DFT-HSE06 predicts that oxygen vacancy near the a-ZrO₂/a-Al₂O₃ interface (within non-crystalline ZrO₂, 0.6 Å from interface no. 1) (remark: one site in one model; a lower structure may be missing; this method missed its lab check) has a thermodynamic charge-state transition energy (+2/+1) measured from the valence band top of amorphous ZrO₂ of 4.00 eV.
PBEsol on HSE06 geometries gives La on Hf's site next to interstitial Cu in monoclinic HfO2 (space group P21/c) (charge -1, spin 1/2, about C1 symmetry) (remark: this charge is never the stable one) a total spin population on the Cu atoms of 0.26 electrons, a total spin population on the Hf atoms of 0.35 electrons, a total spin population on the La atoms of 0.00 electrons and a total spin population on the O atoms of 0.39 electrons.
PBE0-D3(BJ)//ωB97X-D3(BJ) gives the gas-phase abstraction Rh(EtCp)(chd) + OH → Rh(cyclo[CH2CHCHCHCHCH])(EtCp) + H2O (chd: 1,3-cyclohexadiene) (remark: the same calculation in ωB97M-V missed its lab check on transition metals' reaction enthalpies) a molar reaction enthalpy ΔrH at T = 298 K of -143.9 kJ/mol.
r2SCAN+rVV10//rev-vdW-DF2 predicts that CH₃OH* → CH₃O* + H* on Mo(110) precovered with 8.0 O/nm² (cell cross-section 1.12 nm^2) (remark: the same calculation in rev-vdW-DF2 missed its lab check on clean surfaces' barriers) has an ETS − EIS, with the adsorbed reactant as initial state of 0.65 eV, an activation energy of the reverse reaction from the separately adsorbed products of 1.99 eV and a change in apparent activation energy relative to the clean surface, both measured from the gas phase of 0.31 eV.
DFT-r2SCAN gives a pair made of an Al-on-Si substitution and an Al-on-Si substitution in 4H-SiC (lowest-energy structure taken separately for each charge) (remark: the pair may not be bound; not checked against measurements) an algebraically smallest eigenvalue of Pij, the elastic dipole tensor, in the -2 charge state with EF at the valence-band edge (positive if the crystal expands) of 8.3 eV, an intermediate principal value of the elastic dipole tensor (positive = expansive) for charge state -2, Fermi level at the VBM of 8.5 eV and a P_max(q = -2, EF = E_VBM), largest eigenvalue of the elastic dipole tensor (positive = expansion) of 15.4 eV.
DFT (LDA) gives Ca/Si co-substituted AlN in the layered hexagonal phase, kept flat, with cation-site fractions of 16.7% and 16.7%, respectively (+1% biaxial strain relative to the wurtzite phase's (0001) plane, one Al₃₂Ca₈Si₈N₄₈ SQS cell) (remark: not checked against measurements) an energy referenced to the wurtzite film of 381.3 meV per formula unit.
HSE06 on r2SCAN geometries predicts that an O atom (bonded to 2 In and 2 Ga; 2.93 Å from the defect) at interstitial H (charge -1; as a hydroxyl; nearest metals Ga at 2.6 Å, Ga at 2.7 Å, In at 2.9 Å, Ga at 3.0 Å and Ga at 3.4 Å) in amorphous InGaZnO4 (remark: such values missed their lab check; a learned potential made the glass; metals trap two of the electrons, and in HSE06 such forms are almost never as stable as charge +1; includes a lasting rearrangement of the glass) has a ¹⁷O QCC (C_Q) of -2.13 MHz.
r2SCAN+rVV10 predicts that the band of the Si-O stretch of OH bonded to Si (mixed with the motion of the slab's own bonds; 4 modes per cell) at the reacting site before the step O-H* + SiH3(NiPr2) → O-SiH3* + HNiPr2 on a-SiO₂ terminated by OH at an areal density of 4.1 nm⁻² (supercell cross-section 1.5 nm²) (remark: such values missed their lab check in r2SCAN+rVV10; one small patch, and a learned potential made the glass) has an intensity-weighted centroid of the harmonic frequencies of 973 cm^-1 and a harmonic frequency ω of the deuterated analog (D for H) of 960 cm^-1.